Computed values

* monoclinic As11P3Sr3 in P2_1: r2SCAN+rVV10 density 4.55 g/cc, energy above the convex hull of competing phases 39 meV per atom, cohesive energy 3.45 eV per atom
* CoPtBe2 in Fm-3m: GGA-PBEsol density 11.54 g/cc, electronic density of states at the Fermi level N(EF) 0.29 per eV per atom
* tetragonal BeLiP in P4/nmm: r²SCAN density 1.99 g/cc, energy above the convex hull of competing phases -127 meV per atom, cohesive energy 3.59 eV per atom [measured: density = 1.98 g/cm³ (anti-PbFCl type)]
* trigonal AlPS2Zn2 in P3m1: r2SCAN+rVV10 density 3.55 g/cc, cohesive energy 3.69 eV per atom
* Mo2NiAl2B2 in Cmmm: r²SCAN density 6.80 g/cc, energy above the convex hull of competing phases 38 meV per atom, cohesive energy 5.59 eV per atom, electronic density of states at the Fermi level N(EF) 0.33 per eV per atom
* rhombohedral BaF6Ti in R-3m: r2SCAN+rVV10 density 4.43 g/cc, energy above the convex hull of competing phases -99 meV per atom, cohesive energy 5.57 eV per atom
* tetragonal AuHf in P4/nmm: r²SCAN density 16.17 g/cc, energy above the convex hull of competing phases -24 meV per atom, cohesive energy 5.48 eV per atom, electronic density of states at the Fermi level N(EF) 0.47 per eV per atom
* NaCa2ScO4 in Cmmm: r2SCAN+rVV10 density 3.48 g/cc, energy above the convex hull of competing phases 10 meV per atom, cohesive energy 5.86 eV per atom
* tetragonal H2O in I4_1/amd: r2SCAN+rVV10 density 1.64 g/cc, energy above the convex hull of competing phases -344 meV per atom, cohesive energy 3.57 eV per atom [measured: density = 1.5 g/cm³ (ice VIII, 98 K, high-pressure phase held at 1 atm, cell described as cubic); H2O (ice, P63/mmc): cohesive energy = 3.3761 eV per atom (270 K, enthalpy of atomisation from thermochemical data)]
* monoclinic O3PdSe in C2/m: r2SCAN+rVV10 density 5.34 g/cc, energy above the convex hull of competing phases 7 meV per atom, cohesive energy 3.84 eV per atom
* BS in I4/m: r²SCAN density 2.61 g/cc, energy above the convex hull of competing phases 44 meV per atom, cohesive energy 5.01 eV per atom
* YAgSn in P63mc: r²SCAN density 7.34 g/cc, energy above the convex hull of competing phases -83 meV per atom, cohesive energy 4.08 eV per atom, electronic density of states at the Fermi level N(EF) 0.13 per eV per atom